Calculations on monoclinic Li₃Ce₂TiSe₆ [C2/m, #12] with r2SCAN meta-GGA yield a net spin moment of 0.00 μB per atom.